Computed values

Zn2Hg3Se2Te3 (R3m) by PET-OMat-S (machine-learned potential) → ΔHf -0.29 eV atom⁻¹